Q: What does TASK give for an O vacancy with extra SH, near the a-HfO2/a-In2O3 interface (at a depth of 0.6 Å in amorphous In2O3 from interface 1) (remark: one site in one model; shallow levels aren't counted; the passivant doesn't stay bonded at the defect; includes a wider rearrangement of the stack)?
A: The stable charge state at the a-In2O3 VBM is 3 e and the stable charge state at the CBM of amorphous In2O3 is 1 e.